compound  system  theory  remark  energy change on moving the solute from a substitutional site in bulk TiSi₂ to the segregation site [eV]
substitutional S on Ti sites at the (101) twin boundary of C54-TiSi₂  substituting on the most open Ti site, one solute atom per 0.80 nm², with a the shortest axis and c the longest  DFT (r2SCAN)  not checked against measurements  -0.40